Al₃P₂Sb (Imm2); HSE06; E_form -0.54 eV atom⁻¹
CsBr (P63/mmc); MS2 (remark: doubtful: it includes the strain energy of another functional's geometry); E_form -1.94 eV atom⁻¹ [lab value: CsBr (Pm-3m): formation enthalpy = -394.6 kJ/mol (298 K)]
CaLaPt₄In₂ (P6̄m2); r2SCAN+SOC (remark: doubtful: it includes the strain energy of another functional's geometry); E_form -0.88 eV atom⁻¹
SnSi₂Ge₃ (Cmc2₁); LDA (remark: doubtful: it includes the strain energy of another functional's geometry); E_form 0.09 eV atom⁻¹